When Ba4PtZn3 in Pmm2 is calculated with r2SCAN, the states at the Fermi level per eV per atom of its element (Ba 5d) is 1.13, the states at the Fermi level per eV per atom of its element (Pt 5d) is 0.15 and the states at the Fermi level per eV per atom of its element (Zn 3d) is 0.006.
When YCoAl4 in Cmcm is calculated with r2SCAN, the states at the Fermi level per eV per atom of its element (Y 4d) is 0.40, the states at the Fermi level per eV per atom of its element (Co 3d) is 0.55 and the states at the Fermi level per eV per atom of its element (Al 3p) is 0.19.